First-principles data

Within CCSD(T)//ωB97X-D3(BJ), the electron-impact fragmentation of ZnH(SH) gas into the cation Zn(SH)⁺ and the atomic anion H⁻ (remark: not checked against measurements) is found to have an Eth (thermochemical, 0 K) of 10.77 eV.
A C atom (in C2H6N; bonded to 3 H and N; one of 2 alike) of the adsorbed product of the step SiMe3(NMe2) → SiMe3* + NMe2* on pristine molybdenum (110) substrate (0.89 nm⁻² coverage) was studied in r2SCAN on r2SCAN+rVV10 geometries (remark: the product may have lower forms), where its Bader charge on C in the ground state equals 0.34 e, its atoms-in-molecules (AIM) charge on C with the core vacancy present and its charge counted equals -0.78 e, its Bader electrons gained by the adsorbate upon core-hole creation (overestimates the charge transfer) equals 0.54 and its range of initial-state C 1s core-level shifts among like atoms (max − min) equals 0.09 eV.